the (10-10) tin carbide surface (space group P6_3mc, No. 186) (H-passivated thin film, t = 12.3 Å) was studied in PBEsol, where its theoretical VBM–CBM gap equals 1.53 eV.

Within HSE06, the (100) zirconium germanate surface (space group I-4m2, No. 119) (3.8 Å thick) is found to have a theoretical VBM–CBM gap of 4.97 eV.

Within HSE06, a (110) film of TiSnS4 (about 8 Å thick, orientation given in the ordered crystal's axes, with tellurium in place of the outermost sulfur) is found to have a theoretical VBM–CBM gap of 0.77 eV.

the (11-20) TaMoN2 surface (space group P3m1, No. 156) (7.7 Å thick) was studied in PBEsol, where its theoretical VBM–CBM gap equals 0.00 eV.

the (110) WMoGeSi3 surface (space group P4mm, No. 99) (9.1 Å thick) was studied in PBEsol, where its theoretical VBM–CBM gap equals 0.00 eV.

A (110) film of YPtCd (≈8 Å thick, Cd → Zn substitution at the outermost Cd sites) was studied in PBEsol, where its theoretical VBM–CBM gap equals 0.00 eV.

The (10-10) surface of Al2GaB3N3P3 (space group P31m) (4.8 Å film) was studied in PBE, where its theoretical VBM–CBM gap equals 1.48 eV.

the (010) TiVSi4 surface (space group Amm2, No. 38) (8.6 Å thick) was studied in PBEsol, where its theoretical VBM–CBM gap equals 0.00 eV.